{"compound": "HgCd2Mg3S6", "space_group": "C2/m", "method": "PBEsol", "mean high-frequency relative permittivity": 6.043, "isotropically averaged refractive index n(λ → ∞)": 2.458}
{"compound": "Ag2CuC3N3S3", "space_group": "Cm", "method": "BLYP+U+D3(BJ)", "mean high-frequency relative permittivity": 3.757, "isotropically averaged refractive index n(λ → ∞)": 1.938}
{"compound": "Mg4Te2SSe", "space_group": "Pmm2", "method": "r2SCAN", "mean high-frequency relative permittivity": 4.573, "isotropically averaged refractive index n(λ → ∞)": 2.139}
{"compound": "Zn2Si2P3As", "space_group": "C2", "method": "PBEsol", "remark": "doubtful", "mean high-frequency relative permittivity": 11.32, "isotropically averaged refractive index n(λ → ∞)": 3.364}
{"compound": "cubic spinel zinc germanate", "method": "HLE16", "mean high-frequency relative permittivity": 3.507, "isotropically averaged refractive index n(λ → ∞)": 1.873, "Δn (ne − no)": 0.000, "expt.": "Zn2GeO4 (hexagonal, R-3): refractive index = 1.769 (at 589 nm, in the basal plane)"}
{"compound": "BeAl2Se4", "space_group": "I-4", "method": "PBEsol", "mean high-frequency relative permittivity": 6.413, "isotropically averaged refractive index n(λ → ∞)": 2.532, "Δn (ne − no)": 0.003}
{"compound": "YLaKRbO4", "space_group": "P2/m", "method": "PBEsol", "mean high-frequency relative permittivity": 3.764, "isotropically averaged refractive index n(λ → ∞)": 1.940}
{"compound": "Cu2ZnCdV2O8", "space_group": "C2/m", "system": "+4.5% biaxial strain in the (001) plane", "method": "PBEsol", "mean high-frequency relative permittivity": 6.302, "isotropically averaged refractive index n(λ → ∞)": 2.510}
{"compound": "BaSrCdB2O6", "space_group": "Cm", "method": "BLYP", "mean high-frequency relative permittivity": 3.404, "isotropically averaged refractive index n(λ → ∞)": 1.845}
{"compound": "AlLiRb2H6", "space_group": "P-3m1", "method": "LDA", "mean high-frequency relative permittivity": 3.318, "isotropically averaged refractive index n(λ → ∞)": 1.822, "Δn (ne − no)": 0.050}
{"compound": "In3ZnAsSe4", "space_group": "P1", "method": "r2SCAN", "remark": "doubtful", "mean high-frequency relative permittivity": 7.472, "isotropically averaged refractive index n(λ → ∞)": 2.733}
{"compound": "AgY3O6", "space_group": "P2/m", "system": "on the lattice of La3AgO6", "method": "PBEsol", "remark": "doubtful", "mean high-frequency relative permittivity": 5.551, "isotropically averaged refractive index n(λ → ∞)": 2.356}
{"compound": "pyroxene-type GaBiO3", "system": "+1.2% uniaxial strain along [001]", "method": "PBEsol", "mean high-frequency relative permittivity": 5.299, "isotropically averaged refractive index n(λ → ∞)": 2.302}
{"compound": "SnSi5C6", "space_group": "P-4m2", "method": "PBEsol", "remark": "doubtful", "mean high-frequency relative permittivity": 7.521, "mean phonon thermal conductivity κph at a temperature of 300 K [W/m·K]": 147.4, "κ_lat ⊥ c at 300 K [W/m·K]": 188.7, "lattice thermal conductivity in the c direction at 300 K [W/m·K]": 64.87, "directionally averaged lattice thermal conductivity at 300 K without isotope scattering [W/m·K]": 182.5, "isotropically averaged refractive index n(λ → ∞)": 2.742}
{"compound": "SnThK2SeS3", "space_group": "Pm", "method": "r²SCAN+D3(BJ)-ATM", "mean high-frequency relative permittivity": 5.560, "isotropically averaged refractive index n(λ → ∞)": 2.358}
{"compound": "V2PbSrO8", "space_group": "P-3", "system": "on the lattice of SrGeV2O8", "method": "r2SCAN", "mean high-frequency relative permittivity": 4.180, "isotropically averaged refractive index n(λ → ∞)": 2.045, "Δn (ne − no)": -0.025}